DFT results

rev-vdW-DF2 predicts that Ni(CH2CHCH2)Cp adsorbed on Al/Ni-terminated NiAl(110) precovered with 12.8 Al per nm² (surface cell area 0.94 nm²) has a nearest-neighbour Ni_ads–Al_surf distance of 2.29 angstrom and a nearest-neighbour C_ads–Al_surf distance of 2.08 angstrom.